HISS predicts that a regular O atom (as a self-trapping site) near the interface of amorphous HfO2 on amorphous SiO2 (at a depth of 4.6 Å in amorphous HfO₂ from interface 2, 2-fold coordinated by Hf) (remark: one site in one model; a metastable level in HSE06; the glass itself may hold the carrier; the same calculation in HSE06 missed its lab check) has a (+1/0) charge transition level above the a-HfO₂ VBM of 0.91 eV.
TASK predicts that V_O + H near the interface of a-HfO₂ on a-Al₂O₃ (a-HfO₂ side of interface 1, d = 0.9 Å) (remark: one site in one model; the passivant doesn't stay bonded at the defect; includes a wider rearrangement of the stack; the same calculation in HSE06 missed its lab check) has a (+3/+1) charge transition level above the a-HfO₂ VBM of 2.64 eV.